Simulation summary

## tetragonal La2Co4ZnGe3 (space group No. 115)
DFT-r2SCAN results
formation energy from the elements: -0.36 eV per atom

## tetragonal Ti5CuAl4 (space group No. 123)
PET-OMat-S (machine-learned potential) results
formation energy from the elements: -0.35 eV per atom

## Hf2VAu (space group P4/mmm)
DFT-PBEsol results
formation energy from the elements: -0.24 eV per atom

## tetragonal CaOsPtSi2 (space group No. 119)
DFT-HSE06 results
formation energy from the elements: -0.85 eV per atom

## trigonal Cd6Te5Se (space group No. 157)
DFT-r2SCAN results
formation energy from the elements: -0.59 eV per atom

## rhombohedral Al3ScO6 (space group No. 148)
DFT (LDA) results
formation energy from the elements: -3.39 eV per atom

## tetragonal YTeBr (space group No. 129)
DFT-r2SCAN results
formation energy from the elements: -1.81 eV per atom

## monoclinic In4N2PSb (space group No. 8)
DFT-PBEsol results
formation energy from the elements: 0.21 eV per atom

## InAlPSb (space group Pmc21)
DFT-r2SCAN results
formation energy from the elements: -0.33 eV per atom

## monoclinic LiCuP2 (space group No. 12)
DFT-HSE06 results
formation energy from the elements: -0.26 eV per atom

## cubic calcium nitride fluoride (space group No. 227)
PBEsol+D3(BJ) results
remark: doubtful: it includes the strain energy of another functional's geometry
formation energy from the elements: -2.25 eV per atom

## trigonal Rh3Cd2Sb (space group No. 164)
SevenNet-l3i5 (machine-learned potential) results
formation energy from the elements: -0.24 eV per atom

## tetragonal KBSiS4 (space group No. 82)
LAK results
remark: doubtful: it includes the strain energy of another functional's geometry
formation energy from the elements: -0.82 eV per atom

## tetragonal AgPdCuSn (space group No. 119)
DFT-HSE06 results
formation energy from the elements: -0.25 eV per atom

## cubic CaLiScIn (space group No. 216)
optB86b-vdW results
formation energy from the elements: -0.25 eV per atom

## orthorhombic InAl4As4Sb (space group No. 44)
optB88-vdW results
remark: doubtful: it includes the strain energy of another functional's geometry
formation energy from the elements: -0.41 eV per atom